Simulation summary

Compound & Space group & Case & Functional & Density of states within about 0.2 eV of the Fermi level [states/eV per atom] \\
\hline
orthorhombic ZrHfSi$_{2}$ & Pmmn & keeping the ZrTiSi$_{2}$ lattice & rSCAN & 0.351 \\
monoclinic HfTiMo$_{2}$C$_{4}$ & C2/m & under uniaxial strain of -1% in the [010] direction & PBE+rVV10L & 0.310 \\